DFT results

NaCa3IrO6 (space group R-3c), gap: own, wavelength: 317, period: 100, width: 30, height: 150 by r2SCAN with the gap of VASP's r2SCAN, with independent particles => 317 nm refractive index (RI) of the film 1.97, film k at 317 nm 0.17